compound & system & theory & remark & result \\
\hline
polar Pca2_1 Hf$_{0.5}$Zr$_{0.5}$O$_{2}$(001) slab between the (110) faces of two tungsten electrodes shorted together & 8 cation planes thick, ordered alloy, bcc W strained to fit the film, abrupt single-domain model, polarization counted from cubic fluorite, with V in place of all the outermost cations and 1/2 O added for each outermost cation at its top interface, at the bottom electrode & PBEsol with a finer k-mesh on r²SCAN+rVV10 geometries & the same calculation in r2SCAN+rVV10 missed its lab check; sensitive to spin; includes any change in the interface's bonding & Δφ$_{Bn}$ on switching P from pointing toward the electrode to pointing away from it -0.39 eV \\
RuCl(CO)$_{3}$* fragmentation step giving RuCl(CO)$_{2}$* + CO* on a RuAl(110) slab with an Al/Ru mixed termination & - & harmonic transition-state theory on r²SCAN+rVV10//rev-vdW-DF2 & the same calculation in rev-vdW-DF2 missed its lab check on barriers; the slab's lower magnetic state isn't used & log10(k$_{f}$/s⁻¹) at 200 °C 11.5; log10(k$_{f}$/s⁻¹) at 300 °C 11.8; log10(k$_{f}$/s⁻¹) at 400 °C 12.0; log10 of the reverse rate coefficient in s⁻¹ per surface site at 300 °C, for unit coverages of the reacting species 10.8 \\
V_O near the Al$_{2}$O$_{3}$/4H-SiC(0001) interface & 0.5 Å into the amorphous Al2O3 from interface 2, the C face, (000-1), of 4H-SiC against Al2O3, total charge +1, reaction: H in the O vacancy → the vacancy + H on a nearby anion & r²SCAN & one path at one site in one model; the products have a lower arrangement; not checked against measurements & E$_{TS}$ − E$_{FS}$ 0.39 eV \\
p(2×2)-O on Ru(0001) at a quarter monolayer in hcp hollows & band of the bend of CH bonded to two C and Ru (mixed with the C-C stretch of CH bonded to two C and Ru; the 3rd highest in wavenumber of 5 such; 6 modes per cell) at the reacting site after the step RuCp2 → C10H9Ru* + H* (RuCp2 dissociates at a C-H bond of a ring), cell covering 1.0 square nanometres & r²SCAN+rVV10 & such values missed their lab check in r2SCAN+rVV10; the product may have lower forms & intensity-weighted band centre (harmonic) 1017 1/cm \\
oxygen interstitial near the heterointerface of an amorphous HfO$_{2}$ film on amorphous In$_{2}$O$_{3}$ & a-HfO$_{2}$ side, 0.3 Å from interface 2, nearest neighbors 1 Hf and 2 O (q = +2), 3 Hf (q = -2) & HSE06 & one site in one model; this method missed its lab check & U_eff (q = +1) -0.71 eV \\
Si–Si scission by aqueous HF/H$_{3}$O⁺ in SiH$_{2}$(OH)-SiH$_{3}$ (Si cluster model) & 3 extra explicit H2O, [preassociated etchant] = 1 M, associative mechanism & DLPNO-CCSD(T)/CBS//B3LYP-D4 plus ωB97M-V/SMD solvation & this method missed its lab check; the change with temperature is unreliable & decadic logarithm of the Eyring–Polanyi rate per bond in s⁻¹ at 80 °C with the pre-formed etchant complex at 1 mol dm⁻³ -5.6 \\
bare m-HfO$_{2}$(001) surface & C atom (in C4H10AlO; bonded to H, O and 2 C) of reacted AlMe2(OiPr) (split into C4H10AlO (on Hf and O) and CH3 (on Hf)), adsorbate coverage of 0.95 per nm² & r²SCAN ΔSCF on r²SCAN+rVV10 geometries & not checked against measurements; the surface is metastable, as it has a lower form; other products may be lower & chemical shift of the C 1s binding energy against C with H, O and 2 C neighbours in a free dimethylaluminium isopropoxide (DMAI) molecule 0.06 eV; initial-state part of the C 1s shift (relative to C bonded to H, O and 2 C in gaseous AlMe2(OiPr)) 1.21 eV; C 1s final-state (relaxation) shift relative to C bonded to H, O and 2 C in gas-phase DMAI -1.15 eV \\
amorphous In-Ga-O with In:Ga = 1:5 & Ga atom (with a share of the trapped electrons; neighbours O at 1.89, 1.94 and 1.95 Å; nearest metal In at 2.62 Å; 2.57 Å from the defect) at interstitial H (charge -1; as a hydroxyl; nearest metals In at 2.5 Å, Ga at 2.6 Å, Ga at 2.6 Å, In at 3.0 Å and Ga at 3.2 Å) & r²SCAN & such values missed their lab check; a learned potential made the glass; metals trap two of the electrons, and in HSE06 such forms are almost never as stable as charge +1 & C_Q (e²qQ/h) of ⁷¹Ga -16.9 MHz; quadrupole asymmetry parameter η 0.52 \\